Calculated properties

Calculations on B8AsP (R3m) with r2SCAN+rVV10 yield a calculated density of 3.30 g cm⁻³, a ΔE vs. competing phases of 40 meV atom⁻¹ and a cohesive energy of 5.94 eV per atom.

Calculations on Sc2ZrNb2Sn2H8 (P4/mmm, #123) with r2SCAN yield an E_form of -0.5 eV per atom.

With r2SCAN, we obtain for LaAlGeO5 (Pbam, #55) a calculated density of 5.74 g cm⁻³ and a cohesive energy of 6.15 eV per atom.

With r2SCAN, we obtain for NbNiB (Pnma, #62) a calculated density of 8.21 g cm⁻³, a ΔE vs. competing phases of -14 meV atom⁻¹, a cohesive energy of 6.38 eV per atom and a N(E_F) of 0.13 per eV per atom.

With r2SCAN, we obtain for Al16Sb15Te (I-43m) a net magnetic moment μ of 0.0 μ_B/atom.

Calculations on In2SnTe3 (Immm, #71) (spin-orbit: if heavy) with Eliashberg theory (on r2SCAN's linear response, with PBEsol's spin-orbit correction) yield a ξ_clean (r²SCAN, incl. spin-orbit coupling correction, if any) of 78 nm, a spread of the SC gap Δ(k) over the FS (r2SCAN, incl. any SOC correction) of 18 % and a λ × mean-squared phonon energy from r2SCAN (SOC correction included, if any) of 82 meV².

Calculations on RbK2AgAl4O8 (P212121) (temperature: 300) with Boltzmann equation in r2SCAN+rVV10 yield an average frequency-normalised phonon broadening at 300 K from r2SCAN including dispersion interactions of 3.8 % and a coherence fraction κ_C/(κ_P + κ_C) at 300 K in vdW-corrected r2SCAN of 59 %.

With r2SCAN, we obtain for antiperovskite Co3CuN(100) a surface formation energy of 2.0 J m-2.

With r2SCAN+rVV10, we obtain for TlMg2SbO6 (R3) a G-modulus of 72 GPa and a modulus of elasticity of 187 GPa.

With Boltzmann equation in PET-MAD, on a structure that the potential relaxed and DFT didn't, we obtain for CuBeSi3As5 (P1, #1) (temperature: 300) a relative coherence contribution to the lattice thermal conductivity at 300 K (BTE, machine-learned potential) of 0.33 %, a relative contribution of four-phonon processes to the scattering of heat-carrying modes at 300 K, from the Boltzmann transport equation with a machine-learned potential of 8.0 %, a mean free path above which phonons carry half of the heat at 300 K (Boltzmann transport, machine-learned potential) of 343.9 nm, a MLIP lattice thermal conductivity in the a direction at 300 K from the phonon BTE of 23.10 W/mK, a κ_ph,b (300 K, MLIP + BTE) of 22.83 W/mK and a MLIP-based BTE lattice thermal conductivity along c at 300 K of 24.09 W/mK.

With r2SCAN, we obtain for Ni3Rh8(11-1) (C2/m, #12) a surface formation energy of 2.5 J m-2.

Calculations on TiTaMo (C2/m, #12) with r2SCAN yield a current spin polarisation (positive for majority spin) of 0.00 %, a lowest intraband plasma frequency over all polarization directions of 3.69 eV, a maximum plasma frequency over all directions of 4.58 eV, a ρ × λ of 11.3 10⁻¹⁶ Ω m², a resistivity–mean free path product along the most favorable axis of 9.2 10⁻¹⁶ Ω m² and a worst-axis ρλ product of 14.1 10⁻¹⁶ Ω m².

Calculations on Ra2Ni2Cu (P-3m1, #164) with r2SCAN yield a net magnetic moment μ of 0.0 μ_B/atom.

Calculations on YRe2AlC (Cmcm, #63) with r2SCAN yield an E_form of -0.4 eV per atom.

With r2SCAN, we obtain for ZnAl2SnN4 (Pc, #7) a net magnetic moment μ of 0.0 μ_B/atom.

Calculations on NaTeO3 (R3, #146) with r2SCAN yield a calculated density of 5.24 g cm⁻³, a ΔE vs. competing phases of 104 meV atom⁻¹ and a cohesive energy of 3.69 eV per atom.

Calculations on Ni17O4(AsO6)2(AsO4)4 (P2/m) with harmonic phonons (r2SCAN+U, with PBEsol+U's Born charges) yield a square root of the one-axis MSD of oxygen atoms at 298 K calculated with r²SCAN+U of 0.072 Å and a normalized first moment of the O-projected phonon density of states (r2SCAN+U) of 475 1/cm.

Calculations on Cr9C7N2 (Immm) with r2SCAN yield a net magnetic moment μ of 1.0 μ_B/atom.

With r2SCAN, we obtain for Cs3Li2ScF8 (P-3m1, #164) (remark: without LO-TO splitting) a highest optical phonon frequency at Γ of 609 1/cm.

With PBEsol, we obtain for Os4AlSi3 (P4/mmm) a bulk modulus of 294 GPa.

Calculations on BaYAlTiO6 (Cm, #8) with r2SCAN yield an E_form of -3.4 eV per atom.

With PBEsol, we obtain for LiNi2P2 (I4/mmm, #139) a bulk modulus of 135 GPa.

With r2SCAN+U, we obtain for LuMoO3 (Pnma, #62) a bulk modulus of 188 GPa.

Calculations on MgMnF4 (P2_1/c, #14) with r2SCAN+U yield a calculated density of 3.59 g cm⁻³ and a ΔE vs. competing phases of 7 meV atom⁻¹.